First-principles data

compound  system  theory  remark  result
α-cristobalite SiO2(101) with 4.9 single silanols per nm²  band of the rock of CH3 bonded to C (mixed with the C-C stretch of CH3 bonded to C; the 2nd highest in wavenumber of 3 such; 5 modes per cell) at the reacting site after the step O-H* + Mo(NtBu)2(NMe2)2 → O-Mo(NtBu)2(NMe2)* + HNMe2, 1.6 nm² cell  rev-vdW-DF2  not checked against measurements; the product may have lower forms  integrated IR absorption intensity per cell, polarised along the surface normal 1.5 km/mol
gas-phase reaction HfCp2Cl2 + Si(NH2)4 → Hf(NH2)CpCl2 + Si(NH2)3(cyclo[CHCHCHCHCH])  second reactant: a molecular model of an amino group; surface modeled: silicon nitride  ωB97X-D3(BJ)  -  length of the newly formed Hf–N bond in the first product 2.02 Å; MBO(Hf–N) for the new bond in the first product 1.19; Hf Hirshfeld charge (first product) 0.59 e; length of the new silicon–carbon bond in the second reaction product 1.91 Å; Si–C Mayer bond order in the second product (new bond) 0.92; Hirshfeld charge of the silicon atom in the second product 0.45 e
Ge(111) surface with each topmost Ge atom bonded to one H atom  etch step (*Ge)SiH(OH)2 + HF(g) → *GeH + SiHF(OH)2(g) (HF breaking the last Si-Ge back bond), 1.25 nm² cell  r²SCAN+rVV10  its k-points omit Γ, so the gap may be too wide  energy of the highest occupied state of the initial slab, referenced to vacuum -5.02 eV; pre-reaction lowest unoccupied energy level of the slab with respect to vacuum -3.53 eV; E_HOMO − E_vac of the slab (after the step, any gaseous product desorbed) -4.69 eV
Si(100)-(2×1):Cl with one Cl per dimer Si atom  one impact of a neutral 25 eV Ne atom, incident along the normal, on a line that passes 1.91 Å from Si 1.2 Å below the top and 0.14 Å from Si 2.5 Å below the top, slab at 0 K, depths below the host's highest atom, negative above it  r²SCAN molecular dynamics  one trajectory, not a mean  projectile–nearest-atom separation at 0.8 fs 3.23 Å; projectile–nearest-atom separation at 5 fs 2.89 Å; projectile–nearest-atom separation at 9.3 fs 2.66 Å; projectile–nearest-atom separation at 13.5 fs 2.60 Å; projectile–nearest-atom separation at 17.7 fs 2.69 Å; projectile–nearest-atom separation at 21.9 fs 2.66 Å